compound; space group; system; method; remark; result
CH3CCH3 adsorbed on Si/Ti-terminated C54-TiSi2(131) (axes a < b < c); -; -; r²SCAN+rVV10//rev-vdW-DF2; the same calculation in rev-vdW-DF2 missed its lab check; E_form using CH₄ gas and H₂ gas as references 1.81 eV
In-Zn-O in the amorphous phase (In:Zn at. ratio 1:1); -; "O atom (neighbours In at 2.05 Å (which has 4 O), Zn at 2.10 Å (4 O), Zn at 2.11 Å (4 O), In at 2.19 Å (5 O); 2.87 Å from the defect) at an O vacancy (charge +1; the missing O was bonded to 4 In; nearest metals In at 2.1 Å, In at 2.3 Å, In at 2.4 Å, In at 2.4 Å and Zn at 3.3 Å)"; r2SCAN; "a learned potential made the glass; it may ionize in a larger cell; this form is never the stable one in HSE06"; "local s spin magnetization inside the PAW sphere 0.004 electrons; l = 1 projected spin population in the atom's PAW augmentation sphere 0.029 electrons"
CoSi₂ (cobalt disilicide); Fm3̄m; Ti solute, rich limits set by the pure elements or spontaneous vacancies, ignoring other compounds; RPBE on r²SCAN geometries; "the same calculation in r2SCAN missed its lab check; this route is in doubt"; "Co-rich equilibrium activation enthalpy of diffusion via V_Co, with its most stable site as the zero of energy 6.30 eV; activation energy for Co-vacancy-mediated diffusion at equilibrium under Si-rich conditions, referenced to the most stable site 3.82 eV"
the gas-phase reaction MoOBr3 + H2 → Mo(O)HBr2 + HBr; -; -; transition-state theory on CCSD(T)//PBE0-D3(BJ); not checked against measurements; "common logarithm of the pseudo-unimolecular rate constant in s⁻¹ at 200 °C with the co-reactant at 100 Pa -7.4; common logarithm of the pseudo-unimolecular rate constant in s⁻¹ at 300 °C with the co-reactant at 100 Pa -5.3; common logarithm of the pseudo-unimolecular rate constant in s⁻¹ at 400 °C with the co-reactant at 100 Pa -3.9"
amorphous Al2O3 with 7.2 OH per nm²; -; reaction O-H* + Mo(NMe2)4 → O-Mo(NMe2)3* + HNMe2 (Mo(NMe2)4 = tetrakis(dimethylamido)molybdenum), 1.11 nm² cell; HSE06-D3(BJ)//r²SCAN+rVV10; "r2SCAN+rVV10 missed its lab check on barriers; a lower path may exist; a structure isn't fully relaxed; one patch of a glass that a learned potential made; the slab has a lower form"; apparent activation energy relative to the separated reactants -1.02 eV
the aqueous cleavage of the Ge-H bond of Ge(GeH3)2(OH)-H (a cluster model of germanium) by F⁻; -; 3 further explicit waters, etchant at 1 mol/L, direct path with no adduct; ωB97M-V/SMD//B3LYP-D4; "this method missed its lab check; rough, as its top isn't a saddle; ωB97M-V's barriers for Ge and SiGe are far above those from measured etch rates"; "activation free energy at 25 °C (largest rise from the reactants or any earlier minimum) 145.5 kJ mol⁻¹; log10(k_Eyring/s⁻¹) per bond at 25 °C with 1 mol/L etchant -12.7; log_10 of the per-bond second-order Eyring rate constant (M⁻¹ s⁻¹) at 25 °C in the dilute limit -12.7"
N-vacancy defect near the interface between Al₂O₃ and GaN(0001); -; 3.5 Å into the GaN from interface 2, the N face, (000-1), of GaN against Al2O3, at a site bonded to 4 Ga; HSE06; "one site in one model; not converged with the cell's size; this method missed its lab check"; effective correlation energy U_eff at charge state +2 -0.13 eV
formation of cyclo[CCHCHCHCHCH]* and H* from C₆H₆* on the (101̄5) surface of Ru; -; -; rev-vdW-DF2; this method missed its lab check; "Ea from the adsorbed reactant 0.43 eV; ETS − E(gas-phase reactant) -2.10 eV"
a rearranged form of bare β-Ga2O3(010), after adsorbing 5.1 HF per nm²; -; 1.37 nm² cell; r²SCAN+rVV10; a rebuilt layer, which a real surface needn't reach; "Bader charge state (average net charge) of newly added F attached to 1 Ga -0.75 e; average F–Ga distance for added F with 1 bonded Ga neighbours 1.779 Å"
F-adsorbed Ir(111) (θ = 15.7 F/nm², initially adsorbate-free surface); -; reaction 1/2 F2(g) → F(surface), 0.76 nm² cell; RPBE//r²SCAN+rVV10; r2SCAN+rVV10 missed its lab check; "integral reaction energy at this coverage, averaged from zero coverage -2.03 eV; mean reaction energy between 11.8 nm⁻² and this coverage -1.96 eV"
low-density amorphous InGaZnO₄ (5.24 g/cm³); -; "Zn atom (bonded to 4 O; 3.42 Å from the defect) at an O vacancy (charge +2; the missing O was bonded to 1 In, 1 Ga and 1 Zn; nearest metals Zn at 2.2 Å, Ga at 3.0 Å, Zn at 3.4 Å, In at 3.4 Å and Zn at 3.4 Å)"; r2SCAN; "not checked against measurements; a learned potential made the glass; the structure isn't a minimum in HSE06; includes a lasting rearrangement of the glass; without the cell's charged background, about 0.2 eV higher per unit of positive charge; with the core hole its sign may differ"; "initial-state Zn 1s core-level binding energy shift relative to the Zn average in the defect-free film 0.39 eV; defect-induced initial-state shift in the Zn 1s binding energy of the same atom 0.32 eV"
gas-phase dissociation Si(vinyl)F2⁻ → SiF2⁻ + C2H3; -; -; ωB97M-V//ωB97X-D3(BJ); not checked against measurements; dissociation energy (T = 0 K) 3.61 eV
a-HfO₂ with a surface OH coverage of 6.7 per nm²; -; "reaction O-H* + HfCp2Cl2 → O-Hf(C5H5)Cl2* + CpH (HfCp2Cl2 = dichlorobis(cyclopentadienyl)hafnium) at a full inhibitor layer of acetic acid (bound by AcOH + OH* → C2H3O2* + H2O; 6.7 per nm²), less one molecule per cell,, 1.19 nm² cell, gas at 10 Pa"; transition-state theory on optB88-vdW//r²SCAN+rVV10; "not checked against measurements; a surface atom is drawn up, over an unknown barrier; one patch of a glass that a learned potential made; with estimated vibrations"; common logarithm of k_des in s⁻¹ for the volatile product at 250 °C 13.0
Xe–W pair (neutral atoms, isolated); -; lowest electronic state found, relative to the separate atoms; scalar-relativistic MP2; "not checked against measurements; lacks spin-orbit coupling, which matters here"; "V(r = 1.2 Å) 139.8 eV; V(r = 1.3 Å) 94.67 eV; V(r = 1.4 Å) 64.07 eV; V(r = 1.5 Å) 43.61 eV; V(r = 1.6 Å) 29.32 eV; V(r = 1.8 Å) 13.15 eV"
unimolecular decomposition AlH(NiPr₂)⁻ → H⁻ + Al(NiPr₂) in vacuum; -; -; ωB97M-V//ωB97X-D3(BJ); not checked against measurements; dissociation energy (T = 0 K) 2.04 eV
unsupported (001) nanosheet comprising 2 cationic layers of m-Hf₀.₅Zr₀.₅O₂ (P21/c); -; Hf and Zr in alternate planes, with 2 × (O replaced by 2 F) on each face per 27 Å² cell; HSE06 on r²SCAN+rVV10 geometries; "not checked against measurements; the k-mesh can miss a band edge"; "IP (surface with the higher vacuum level) 10.91 eV; ionisation energy I measured to the lower of the slab's two vacuum levels 10.81 eV; electron affinity Eea of the termination with the higher vacuum energy 4.49 eV; electron affinity relative to the lower of the film's two vacuum levels 4.40 eV; calculated bandgap (counting any surface states) 6.41 eV"